| formula | symmetry | system | method | remark | E_f [eV] |
|---|---|---|---|---|---|
| HfNbCSn | No. 164 | neutral C vacancy defect (next to 6 Hf), relative to the pure elements, supercell of 32 atoms | mBEEF | doubtful: it includes the strain energy of another functional's geometry | 3.39 |
| Ti5Si3 | I4/mcm | neutral Ti vacancy (14-fold site), 32-atom cell, Si-rich | DFT (r2SCAN) | - | 1.68 |